First-principles data

Li2BaSiO4 (I-42m) by LDA (remark: doubtful: it includes the strain energy of another functional's geometry) -> E_f -2.9 eV/atom
MgTiO₃ perovskite (Pnma) by PBEsol -> Γ-point frequency of the computational cell's topmost phonon branch 779.4 cm^-1
TaZnAl (P4/nmm), on the lattice of TaAuAl by PBEsol -> ρ_0 × λ (∥ c) 22.36 10⁻¹⁶ Ω m²
RbCsO (F4̄3m) by HSE06+BSE -> lowest direct exciton binding energy 0.685 eV
Mn₂Ga₂Ge (P3̄m1) by r2SCAN -> density of states within about 0.2 eV of the Fermi energy 0.562 states/eV per atom, near-E_F spin polarization -55.97 %, maximum spin magnetic moment on a single atom 2.770 Bohr magnetons
Ti₂PtLiIn₂ (P6̄m2) by rSCAN -> E_f -0.4 eV/atom
Co₂NiSi₃P₆ (C2), biaxially strained by +1.2% in the (010) plane by r2SCAN -> density of states within about 0.4 eV of the Fermi energy 0.466 states/eV per atom, strain energy E_s 2.167 meV/atom, average of the two in-plane principal stresses (tension taken as positive) 1.789 GPa
PbMgBiH (P4/nmm), lattice parameters set to BaMgBiH values by PBEsol (remark: without LO-TO splitting) -> ω_max(Γ) 562 cm^-1